Simulation summary

DFT-LDA gives α-Ge<sub>3</sub>N<sub>4</sub> a CBM effective mass of 0.27 m_0.
DFT-LDA predicts that L12 Pt<sub>3</sub>Sc [Pm-3m] has a VRH Poisson's ratio of 0.300, a speed of sound (longitudinal, polycrystalline) of 4.794 km/s, a transverse sound velocity v<sub>t</sub> of the polycrystalline aggregate of 2.561 km/s and a Debye characteristic temperature from elastic data of 344.8 K.